Simulation summary

bare (0001) surface of α-Al2O3, surface Al atom (bonded to 3 O, and to I of the adsorbate; 0.4 Å above the adsorbate-free surface's top heavy atom; one of 3 alike) beside reacted HfI4 (split into HfI3 (on Al and O) and I (on Al)), adsorbate coverage of 0.73 per nm² by r2SCAN ΔSCF on r2SCAN+rVV10 geometries (remark: its lab check passed, but had no case like this; its calibration, in a metal, may not carry over; other products may be lower) -> E_B(Al 2p3/2) (adsorbate-free surface E_vac = 0, calibrated to one experimental line) 79.05 eV